First-principles data

When a (211) slab of AlCuLa$_{2}$O$_{6}$ (P2$_{1}$/c, no. 14) is calculated with r2SCAN+U, the surface energy per unit area is 1.30 J/m2.
When a (100) slab of GaTlAs$_{2}$ (I-42d, no. 122) is calculated with r2SCAN+rVV10, the surface energy per unit area is 0.65 J/m2.